Computed values

rhombohedral LaAlO3 (R-3c), F on O's site next to N on O's site, in its lowest form at each charge | DD-r2SCAN (remark: rough, as the host's stress is far from linear; the supercell may bias an open shell's anisotropy; not checked against measurements) | dΔE_f/dε for (001) in-plane biaxial strain (positive in tension), q = +1, εF = 0 at the VBM: -74 meV/% | minimum ∂E_form/∂ε over orientations, uniaxial tension along [100] with lateral relaxation, charge state +1, Fermi level at Ev: -50 meV/% | max ∂E_form/∂ε for [100] uniaxial stress, tension positive, maximum taken over orientations, charge state q = +1, εF = VBM: 6 meV/%
substitutional In–V_Ni pair diffusion along the Σ3 (111)[11̄0] symmetric tilt grain boundary in CsCl-type NiAl | RPBE (remark: not checked against measurements; a lower path may exist) | migration activation energy Ea,m parallel to [11̄0]: 2.73 eV | migration activation energy Ea,m parallel to [112̄]: 2.73 eV | lowest activation energy for migration along the boundary minus that in the bulk: 0.38 eV | migration barrier in the easiest direction minus the bulk's, plus the segregation energy: -1.28 eV
gaseous NbF5(NHMe2), name: (dimethylamine)pentafluoroniobium | ωB97M-V//ωB97X-D3(BJ) | Nb 4d character of the added electron's orbital in the geometry-optimised anion: 72 % | F 2p character of the added electron's orbital in the geometry-optimised anion: 19 % | excess-electron MO fraction outside the free atoms' occupied AO shells (optimized anion): 9 % | root-mean-square radius of the excess electron's orbital at the optimized anion geometry: 1.3 Å
product complex in the Nb(CH₂)(CH₃)₂Cl₂ + H₂O abstraction channel of the gas-phase Nb(CH₃)₃Cl₂ + OH reaction, doublet | PBE0-D3(BJ)//ωB97X-D3(BJ) (remark: not checked against measurements) | H − H(separated reactants) at 298 K: -93.1 kJ mol⁻¹
monoclinic Ga₂O₃, Ga-site Ce, octahedral Ga site, charge +1, no free-carrier scattering, 1e20 defects/cm³, axes b < c < a | r2SCAN + T-matrix and Boltzmann transport (remark: this method missed its lab check on dopants that give free carriers; the defect's scattering is probably a little low) | a-axis phonon thermal conductivity at 300 K: 10.1 W m-1 K-1 | lattice thermal conductivity along the b axis at 300 K: 16.4 W m-1 K-1 | lattice thermal conductivity perpendicular to the ab plane at 300 K: 12.7 W m-1 K-1
MoO₂I₂ on Mo(110) with 10.7 preadsorbed CO per nm², 1.12 nm² cell | rev-vdW-DF2 (remark: this method missed its lab check on clean surfaces; the layer rearranges into a higher form than its reference, and a lower one may exist) | E_ads (negative if bound): -1.81 eV
V_O defect in amorphous In-Ga oxide, In/Ga = 1/1, 180-atom sample no. 6 | HSE06 (relaxed in HSE06) + transition-state theory with r2SCAN prefactors (remark: a learned potential made the glass; not checked against measurements) | log10 of the diffusion pre-exponential factor D0 in cm²/s, charge state +2, 100 to 400 °C: -0.2
dissociation of adsorbed SiH₂Cl into adsorbed SiHCl and H on Si/Ti-terminated C54 TiSi₂(131) (a < b < c setting) | harmonic transition-state theory on RPBE//rev-vdW-DF2 | decadic logarithm of the forward rate coefficient in s⁻¹ at 200 °C: 10.2 | decadic logarithm of the forward rate coefficient in s⁻¹ at 300 °C: 10.8 | decadic logarithm of the forward rate coefficient in s⁻¹ at 400 °C: 11.2 | lg(k_rev/s⁻¹) at 300 °C, site-normalised, unit coverages: 9.5
C-type Y₂O₃, complex formed by Y-site Zr and Y-site Ge, charge +1, spin 1/2, on the Y site with 6 O at a mean 2.28 Å and the Y site with 6 O at a mean 2.28 Å, about C1 symmetry, nucleus: O with 1 Ge at 1.90 Å and 3 Y at 2.37 to 2.52 Å, 1.9 Å from the atom with the most spin | DD-PBE0 on HSE06 geometries (remark: this charge is never the stable one) | ¹⁷O isotropic hyperfine coupling constant: -84.6 MHz | anisotropic part b of the ¹⁷O hyperfine interaction (A∥ = a_iso + 2b): -19.9 MHz | quadrupolar coupling constant χ of oxygen-17: -4.76 MHz | site spin magnetisation (Voronoi-cell integration): 0.124 electrons
amorphous SiO₂ surface bearing 4.1 OH per square nanometre, etch step (*O)2SiF2 + HF(g) + NH3(g) → (*O)SiF3 + *OH + NH3(g) (HF breaking the Si-O back bond, with NH3 as the proton's relay), at a site where one Si atom starts bonded to F at 1.58, F at 1.58, O at 1.59, O at 1.61 Å, 1.45 nm² cell | RPBE//r2SCAN+rVV10 (remark: not checked against measurements; one patch of a glass that a learned potential made; one site of one small amorphous model; the product is barely a minimum; the reference surface relaxed to a lower form; the surface is metastable, as it has a lower form) | reaction energy to the adsorbed products, referenced to the separated reactants, excluding desorption: -0.51 eV
Ge dangling bond (backed by two Si and one Ge) with added OH near the interface of SiO2 on relaxed Si0.5Ge0.5(001), 1.4 Å into the Si0.5Ge0.5 from interface 1 | HSE (remark: one site in one model; the site was built around H, so may be tight; a lower structure may be missing; its depth differs with its charge; not checked against measurements) | dissociation energy into the defect plus a free OH radical (positive if bound), charge 0 conserved: 3.41 eV | E_bind (> 0 for bound) with respect to free OH•, EF at VBM(Si₀.₅Ge₀.₅): 3.38 eV | E_bind (gas-phase OH radical reference, >0 = bound), EF at midgap of Si₀.₅Ge₀.₅: 3.41 eV | Eb (positive = bound) vs. free OH radical, EF = E_CBM of Si₀.₅Ge₀.₅: 3.09 eV
ferroelectric orthorhombic HfO₂, complex formed by interstitial H and Hf-site Y, charge +1, spin 1/2, about C1 symmetry, nucleus: O with 3 Hf at 2.06 to 2.31 Å and 1 O at 2.36 Å, 2.36 Å from the atom with the most spin | PBEsol on HSE06 geometries (remark: the electron may be partly the host's own) | ¹⁷O isotropic hyperfine coupling constant: -24.4 MHz | anisotropic part b of the ¹⁷O hyperfine interaction (A∥ = a_iso + 2b): -45.6 MHz | quadrupolar coupling constant χ of oxygen-17: -4.19 MHz | site spin magnetisation (Voronoi-cell integration): 0.295 electrons
breaking of the silicon–silicon bond in SiH₂F-SiH₃ (a molecular model of silicon) by the F⁻ anion with the NH₄⁺ cation in water, 3 further explicit waters, etchant at 1 mol/L, its parts already together, associative path | LC-ωPBE-D3(BJ)/SMD//B3LYP-D4 (remark: this method missed its lab check; no saddle was found, so a constrained structure stands in for it) | activation free energy from the separated reactants to the first transition state (Si–F bond formation) at 25 °C: 27.1 kJ mol⁻¹
amorphous In-Ga-O with In:Ga = 1:2, H atom (neighbours Ga at 1.70 Å (which has 5 O), Ga at 1.76 Å (4 O); nearest O at 2.37 and 2.40 Å) at an O vacancy holding one H (charge 0; as H on metal; the missing O was bonded to 4 Ga; nearest metals Ga at 1.7 Å, Ga at 2.0 Å, Ga at 2.1 Å, Ga at 2.1 Å and Ga at 3.3 Å) | HSE06 on r2SCAN geometries (remark: not checked against measurements; a learned potential made the glass; this form is never the stable one in HSE06) | isotropic part of the ¹H hyperfine tensor: 8.5 MHz | principal hyperfine parameter Aii of ¹H (smallest in magnitude): 7.0 MHz | intermediate-magnitude principal value of the ¹H hyperfine tensor: 7.6 MHz | strongest principal hyperfine coupling to the hydrogen-1 nucleus: 10.8 MHz
aqueous Si-N acid hydrolysis of SiF₃-N(SiH₃)₂ (SiN cluster model) with H₃O⁺, 1 further explicit water, etchant at 1 mol/L, associative path | ωB97M-V/C-PCM//B3LYP-D4 (remark: this method missed its lab check; the change with temperature is unreliable; with so few waters the barrier may be far off; ωB97M-V's Si-N barriers are far below those from measured etch rates) | log10 of the pseudo-first-order Eyring rate constant per bond in s⁻¹ at 80 °C and 1 mol/L etchant: -3.4 | log10 of the pseudo-first-order Eyring rate constant per bond in s⁻¹ at 160 °C and 1 mol/L etchant: -1.8
bare CoSi2(111), ending in a Si-Co-Si trilayer, I atom (bonded to Ti, and to Co and Si of the surface; one of 2 alike) of intact adsorbed TiI4, coverage 0.91 per nm² | r2SCAN ΔSCF on r2SCAN+rVV10 geometries (remark: not checked against measurements; partly dissociated, with a bond stretched by over 18%; at best metastable, as a reacted form is lower) | core-level I 3d5/2 binding-energy shift (relative to I bonded to Ti in gaseous titanium tetraiodide, after adding the adsorbate-free surface's work function): -1.15 eV | initial-state part of the I 3d5/2 shift (relative to I bonded to Ti in gaseous titanium tetraiodide, after adding the adsorbate-free surface's work function): 1.22 eV | final-state (screening) part of the I 3d5/2 shift (relative to I bonded to Ti in gaseous titanium tetraiodide, after adding the adsorbate-free surface's work function): -2.37 eV
wurtzite AlN (P63mc), Tc on Al's site, charge +1, spin 1/2, about Cs symmetry, nucleus: Al with 4 N at 1.86 to 1.95 Å, 2.93 Å from the atom with the most spin | HSE | quadrupole coupling constant CQ(²⁷Al): 8.17 MHz | EFG asymmetry parameter η: 0.46 | site spin magnetisation (Voronoi-cell integration): 0.010 electrons | PAW-sphere s spin population of the atom: 0.003 electrons | integrated p spin density inside the atomic PAW sphere: 0.004 electrons | d-projected spin magnetization within the atom's PAW sphere: 0.003 electrons
hexagonal La₂O₃ (P3̄m1, #164), La-site Fe, charge 0, spin 5/2, about C3v symmetry, nucleus: Fe with 4 O at 1.90 to 1.93 Å, part of the defect and with the most spin | DD-PBE0 on HSE06 geometries | site spin magnetisation (Voronoi-cell integration): 4.168 electrons
zinc-blende AlAs (F4̄3m, #216), Al-site Ti, net spin 0 μB at charge +1 and 1 μB at charge 0 | HSE06 + one-dimensional multiphonon theory (remark: other routes probably dominate; such values missed their lab check badly, and real capture can be far faster) | direct multiphonon hole capture cross-section at 300 K, charge state 0: 2.2e-21 cm² | direct multiphonon hole capture cross-section at 150 K, charge state 0: 2.5e-22 cm² | direct multiphonon hole capture cross-section at 450 K, charge state 0: 1.2e-20 cm² | direct multiphonon rate coefficient for hole capture at T = 300 K into the defect with initial charge q = 0: 2.7e-14 cm³/s | local Arrhenius activation energy of the cross-section for capturing a hole at charge 0, near 300 K: 0.10 eV
gas-phase dissociation Se(NHMe)(NEtMe) → Se(NEtMe) + NHMe | B2GP-PLYP-D3(BJ)//ωB97X-D3(BJ) (remark: not checked against measurements) | bond dissociation energy at 0 K: 1.95 eV
interstitial H in amorphous In2O3 (in cells of 150 atoms), 150-atom sample no. 5, Fermi level at the conduction band minimum, against ½H2 | r²SCAN (remark: a learned potential made the glass; not checked against measurements; the trap may ionise in a larger cell) | most-stable-site formation energy (charge -1, OH plus two adjacent trapped electrons): 1.51 eV
amorphous In-Ga-Zn-O (In:Ga:Zn = 3:2:1), O atom (bonded to 3 In and 1 Ga; 3.05 Å from the defect) at an O vacancy (charge 0; the missing O was bonded to 3 In and 1 Zn; nearest metals In at 1.9 Å, Zn at 1.9 Å, In at 2.1 Å, In at 3.2 Å and Zn at 3.5 Å) | LAK on r2SCAN geometries (remark: such values missed their lab check; a learned potential made the glass; it may ionize in a larger cell) | NQCC C_Q for ¹⁷O: -1.77 MHz
a free-standing (-111) film of 6 cation layers cut from monoclinic (P21/c) Hf0.5Zr0.5O2, Hf and Zr in alternate planes, bare, doped with 1 Zn for Hf and 1 O vacancy per 44 Å² cell, dopants in the second cation layer | r2SCAN+rVV10 (remark: not checked against measurements) | ⟨ECoN⟩ of Zn: 5.2 | ⟨d_bond⟩ of Zn: 2.098 Å | ⟨q_Bader⟩ of Zn: 1.38 e | nearest oxygen vacancy–zinc distance: 2.16 Å | average change in bond vectors far from the dopants: 0.06 Å
amorphous Ga-Zn-O with Ga:Zn = 1:5, Zn atom (bonded to 4 O; 3.98 Å from the defect) at an O vacancy (charge +2; the missing O was bonded to 4 Zn; nearest metals Zn at 2.1 Å, Zn at 2.4 Å, Zn at 2.6 Å, Zn at 3.0 Å and Ga at 3.2 Å) | HSE06 on r2SCAN geometries (remark: such values missed their lab check; a learned potential made the glass; includes a lasting rearrangement of the glass) | zinc-67 quadrupolar coupling C_Q: 17.1 MHz
Te-substituted BAs (F-43m, As-site dopant fraction 3.12%, dopant concentration 1.1×10²¹ cm⁻³), periodic array of neutral dopants, at the undoped r2SCAN lattice, no spin-orbit coupling | TASK on r2SCAN geometries (remark: not checked against measurements) | ratio of free-electron concentration to dopant concentration: 1
a-Ta₂O₅, reaction Ta-O + H2S → Ta-SH + H-O of one molecule with one Ta-O bond, at one 1.94 Å bond picked for a low product, with the attacked Ta bonded to 6 O, and the leaving O to 2 Ta at an angle of 133° to the bond | r2SCAN on r2SCAN+rVV10 geometries (remark: barely checked against measurements; a learned potential made the glass; other bonds change too; probably about 0.2 eV too low, to judge by coupled cluster on molecules; the search is unsure in glasses with a metal; includes the molecule's move from another atom, where it may react more easily; the attacked bond doesn't fully break; a higher saddle may lie on the way) | activation barrier ΔE‡ referenced to the molecule's most stable precursor state at the bond: 3.60 eV
amorphous In-Ga-Zn-O (In:Ga:Zn = 2:1:1), O atom (bonded to 4 In; 2.38 Å from the defect) at an O vacancy with one H 2.6 Å away (charge -1; as H on metal; the missing O was bonded to 3 In; the metals nearest to the vacant site are In at 1.7 Å, In at 1.8 Å, In at 2.3 Å, In at 3.1 Å and Ga at 3.4 Å) | r²SCAN (remark: not checked against measurements; a learned potential made the glass; it may ionize in a larger cell; metals trap two of the electrons, and in HSE06 such forms are almost never as stable as charge +1; without the cell's charged background, about 0.2 eV higher per unit of positive charge; with the core hole its sign may differ) | initial-state contribution to the O 1s binding energy shift from the average over O atoms in the defect-free film: -0.04 eV | O 1s binding energy shift without final-state effects, relative to the same atom in the absence of the defect: 0.27 eV
oxygen-vacancy–fluorine complex near the interface of an amorphous La₂O₃ film on amorphous SiO₂, 3.1 Å into the amorphous La2O3 from interface 1 | r²SCAN (remark: one site in one model; a lower electronic state wasn't relaxed; not checked against measurements) | energy gain on capture of a free F atom (positive if bound) without change of the charge state -1: 7.20 eV | Eb(F) at EF = EC of a-La₂O₃ (vs. free F atom, Eb > 0 means bound): 7.20 eV
reaction Ru(tmm)(CO)3* → Ru(tmm)(CO)2* + CO* on Al-terminated RuAl(100) precovered with 14.9 Al per nm², 1.61 nm² cell, tmm: trimethylenemethane | optB88-vdW//rev-vdW-DF2 (remark: the same calculation in rev-vdW-DF2 missed its lab check on clean surfaces' barriers; the saddle has no imaginary mode on a rigid slab; the surface itself rearranges; the layer is metastable; it binds differently on the clean surface) | change in apparent activation energy relative to the clean surface, both measured from the gas phase: -1.23 eV
bond-breaking step IrH(PF₃)₄* → Ir(PF₃)₄* + H* on oxygen-precovered iridium (111), 5.0 O nm⁻², 1.61 nm² cell | rev-vdW-DF2 (remark: this method missed its lab check on clean surfaces' barriers; a pose with a barely broken bond is lower; an adsorbed state may be short-lived; the saddle is mainly another motion than the bond's breaking) | reverse activation energy relative to the separately adsorbed products: 0.37 eV
β-Si₃N₄(0001) functionalized with 6.0 NH₂ and 6.0 NH per square nanometer, reaction N-SiHCl2* + N → N-SiCl2* + NH (hydrogen abstraction by a radical; following N-H* + SiHCl3 → N-SiHCl2* + HCl; the grafted Si is bonded to one NH of the surface), 1.50 nm² cell | r2SCAN+rVV10 | zero-point vibrational energy (ZPVE) correction to the barrier from the adsorbed state: -0.11 eV | vibrational zero-point contribution to the saddle-point energy relative to the reactants at infinite separation: -0.10 eV | ZPE(separated products) − ZPE(separated reactants): -0.05 eV
adsorbed SiI₃CH₃ on Si-terminated Mo₅Si₃(110) | optB88-vdW//rev-vdW-DF2 (remark: the same calculation in rev-vdW-DF2 missed its lab check on binding energies) | harmonic-oscillator adsorption free energy at 10 Pa, 200 °C: 0.44 eV | harmonic-oscillator adsorption free energy at 10 Pa, 300 °C: 0.72 eV | harmonic-oscillator adsorption free energy at 10 Pa, 400 °C: 0.98 eV